Simulation summary

WNb2ZrS8 [P3m1] by PBEsol+SOC => density of states within about 0.4 eV of the Fermi level 0.459 states/eV per atom